Calculated properties

We ran GGA-PBEsol on a neutral vacant Ge site (site 2 of 5) in ordered Si<sub>0.5</sub>Ge<sub>0.3125</sub>Sn<sub>0.1875</sub> [No. 1] (relative to the pure elements, supercell of 32 atoms) and found that its formation energy is 2.33 eV. When a (100) slab of Mg<sub>2</sub>BaAs<sub>2</sub> [No. 139] (12.9-Å-thick slab) is calculated with HISS+SOC, the theoretical band gap is 1.05 eV.